| crystal | space group | system | functional | remark | result | experiment |
|---|---|---|---|---|---|---|
| PtAl7 | R-3m | - | PET-OMat-S (machine-learned potential) | - | energy of formation -0.2 eV/atom | - |
| monoclinic AuCuSnBi | P2/m, #10 | -0.8% uniaxial strain along [010] | PBE | doubtful | mean transverse strain 0.338 % | - |
| orthorhombic Mn3Co3Ga2N2 | Pmmm, #47 | -1% biaxial strain in the (100) plane | PBEsol | - | lattice constant a 3.722 Å; lattice constant b 3.676 Å; lattice constant c 7.330 Å; density 8.431 g/cm³; mean distance to the nearest neighbour 1.985 Å; shortest distance from Co to its first shell of neighbours 1.819 Å | - |
| C15 LaMg2 | Fd-3m, #227 | - | PBEsol | - | energy of formation -0.1 eV/atom | - |
| In5P3Sb2 | I-4m2 | - | PBEsol | - | shear modulus (Hill average) 25.67 GPa; Young's modulus (Hill average) 66.64 GPa; elastic constant C11 95.56 GPa; elastic constant C12 26.69 GPa; elastic constant C13 43.26 GPa; elastic constant C33 77.47 GPa | - |
| hexagonal GeSiC2 | P-6m2, #187 | - | rev-vdW-DF2 | - | volume 15 Å³/atom | - |
| trigonal Ga2SeS | P-3m1, #164 | - | HSE06+D3(BJ)-ATM | - | theoretical band gap 2.0 eV | - |
| Nb2S5 | I4/mmm | - | MACE-MPA-0 (machine-learned potential) | without LO-TO splitting | top optical phonon 442 cm-1 | - |
| trigonal TiSnS4 | P-3m1, #164 | -1.6% biaxial strain in the (0001) plane | HSE06 | - | theoretical smallest direct gap 1.287 eV | - |
| monoclinic Ag3Zn3AlSn | Pm, #6 | - | LDA | doubtful | density of states within about 0.2 eV of the Fermi level 0.282 states/eV per atom | - |
| cubic PdSi | P2_13, #198 | - | MS2 | doubtful: it includes the strain energy of another functional's geometry | energy of formation -0.3 eV/atom | PdSi (Pnma): formation enthalpy -57.8 kJ/mol, or -0.3 eV/atom |
| hexagonal RbNiF3 | P6_3/mmc, #194 | - | PBE | - | largest spin moment on one atom 1.648 μB | - |
| ScInN2 | P4/mmm | - | PET-OMat-S (machine-learned potential) | - | bulk modulus 177 GPa | - |
| trigonal WReS2Se2 | P3m1, #156 | - | PBE+D3(BJ) | - | density 8.997 g/cm³; mean distance to the nearest neighbour 2.441 Å; lattice constant a 3.185 Å; lattice constant c 12.44 Å; mean distance from the W site to its 6 nearest neighbours 2.468 Å | - |
| tetragonal CdO | P4/nmm, #129 | - | LDA | doubtful | density of states within about 0.2 eV of the Fermi level 0.137 states/eV per atom | - |
| trigonal BeZnSe2 | P3m1, #156 | - | PBE | - | volume 20 Å³/atom | - |